When the reaction OH* → H* + O* on Al-terminated NiAl(100) is calculated with harmonic transition-state theory on rev-vdW-DF2 (remark: this method missed its lab check on barriers), the lg(k_fwd/s⁻¹) at 200 °C is 6.6, the lg(k_fwd/s⁻¹) at 300 °C is 7.7, the lg(k_fwd/s⁻¹) at 400 °C is 8.5 and the 300 °C reverse rate constant per site at unit coverages, log10(k/s⁻¹) is 2.8.
When the reaction O-H* + Ti(NMe2)4 → O-Ti(NMe2)3* + HNMe2 (first ligand exchange) on AlN(10-10) with OH on every surface Al and H on every surface N, one per atom (surface cell area 0.93 nm²) is calculated with HSE06-D3(BJ)//r2SCAN+rVV10 (remark: r2SCAN+rVV10 missed its lab check on barriers; a lower path may exist), the Ea from the adsorbed state is 0.15 eV, the apparent activation energy (TS relative to the separated reactants) is -0.88 eV and the effective energy barrier including the desorption step (largest climb from any state to any later state) is 0.15 eV.
We ran HSE06 hybrid DFT on the lithium–lithium complex (Li_Mg–Li_Mg) in magnesium oxide (Fm-3m) (charge -1, spin 1/2, about C2v symmetry, nucleus: O with 4 Mg at 2.04 to 2.06 Å and 2 Li at 2.10 to 2.11 Å, 3.12 Å from the atom with the most spin) (remark: HSE06, which gave the structure, may spread the hole too far) and found that its ¹⁷O isotropic hyperfine coupling constant is -7.49 MHz, its electron–nuclear dipolar coupling constant T for ¹⁷O (A∥ = A_iso + 2T) is -11.0 MHz, its e²qQ/h for ¹⁷O is -1.26 MHz, its quadrupole asymmetry parameter is 0.24, its net unpaired spin inside the atomic Voronoi polyhedron is 0.066 electrons and its net s-electron spin within the atom's projector augmented-wave sphere is 0.001 electrons.
When the hydrogen–sulfur complex (H_i–S_O) in α-quartz silica (P3221) (M_tot = 0 μ_B at q = +1, M_tot = 1 μ_B at q = 0, metastable state at q = 0) is calculated with r2SCAN meta-GGA (remark: one charge is never the lowest (negative U); one vibration describes it poorly; such barriers missed their lab check, and real ones can be far lower), the Eb,p (classical, CC diagram, q = 0 before capture) is 0.11 eV.
We ran RPBE on r2SCAN geometries on Cr on Al's site in TiAlN2 (I41/amd) (an ordered alloy) and found that its Cr magnetic moment is 1.67 Bohr magnetons.
When Rh on Hf's site in HfO2 (P42/nmc) is calculated with DD-RSH-CAM (remark: this charge state isn't settled), the dNN(Rh–O) at q = +7 is 1.77 Å, the off-center displacement of Rh (charge state +7) is 0.14 Å, the dNN(Rh–O) at q = +6 is 1.82 Å, the off-center displacement of Rh (charge state +6) is 0.54 Å, the dNN(Rh–O) at q = +2 is 1.88 Å and the off-center displacement of Rh (charge state +2) is 0.31 Å.
When the aluminum–carbon pair, where aluminum replaces silicon and carbon is displaced from the center of a vacant nickel site, in nickel monosilicide (Pnma) (MnP-type structure, 96-site supercell) is calculated with PBEsol on rescaled r2SCAN geometries (remark: not checked against measurements; may include binding to the vacancy beside C; the interaction reaches far, so further shells and periodic images may matter; only an order of magnitude, with no vibrational entropy), the equilibrium log₁₀[c_pair/(c1 c2)] in dilute solution at 100 °C (c1 and c2 for unpaired atoms, all concentrations per host atom) is 4.0 and the equilibrium log₁₀[c_pair/(c1 c2)] in dilute solution at 400 °C (c1 and c2 for unpaired atoms, all concentrations per host atom) is 2.5.
We ran r2SCAN meta-GGA on a near-interfacial In DB backed by one O and two As in the HfO2/InAs(001) heterostructure (In-terminated substrate) (0.3 Å into the InAs from interface 1, the upper cation-terminated (001) face of InAs against HfO2, total charge 0, reaction: In• + HCl → In-Cl + H) (remark: one path at one site in one model; the released atom ends up bonded, not free; the start is hardly a minimum; not checked against measurements) and found that its initial-state energy, EIS, with the lone neutral dangling bond and HCl in the gas phase as the energy zero is 0.74 eV.
We ran RPBE//rev-vdW-DF2 on the reaction SiHCl3* → SiHCl2* + Cl* on Si-terminated MnP-type RhSi(011) (axes b < a < c) precovered with 3.8 PF3 per nm² (1.58 nm² cell) (remark: the clean surface's value is doubtful; it binds differently on the clean surface) and found that its transition-state destabilization relative to the clean surface, both energies referenced to the gas (positive = less stable) is 1.98 eV.
We ran r2SCAN+rVV10//rev-vdW-DF2 on the reaction Ni(CH2CHCH2)2* → Ni(CH2CHCH2)(CH2CCH2)* + H* on Ni-terminated δ-Ni2Si(100) (axes b < a < c) precovered with 7.6 H per nm² (1.05 nm² surface supercell) (remark: the same calculation in rev-vdW-DF2 missed its lab check on clean surfaces' barriers; the layer rearranges into a higher form than its reference, and a lower one may exist; the barrier may be too low, as DFT didn't follow the whole path) and found that its activation barrier relative to the adsorbed reactant is 0.92 eV and its transition-state energy relative to the gas-phase reactant is -1.68 eV.
We ran ωB97M-V//r2SCAN+rVV10 on the ligand transfer F* + HCl → Cl* + HF, which hands Cl to a top In atom (originally bonded to 3 O and 3 F) on fluorinated bixbyite In2O3(111), with 3.4 F per nm² (1.78 nm² cell) (remark: r2SCAN+rVV10 missed its lab check on barriers; a barrierless path may exist; the reagent may bind far more strongly at the surface's O) and found that its Ea from the adsorbed state is 0.40 eV and its overall activation barrier including product desorption (maximum energy increase from any state to a subsequent one) is 1.00 eV.
We ran r2SCAN+rVV10 on a shorted capacitor of polar (Pca21) Hf0.5Zr0.5O2 (001) between W(110) electrodes (8 cation planes thick, ordered alloy, bcc W strained to fit the film, abrupt single-domain model, polarization counted from cubic fluorite, with 1/2 O added for each outermost cation at its top interface) (remark: not checked against measurements; such voltages were far off in lab checks, mostly with the wrong sign) and found that its built-in voltage Vbi (top minus bottom electron barrier, D = 0) is -0.20 V.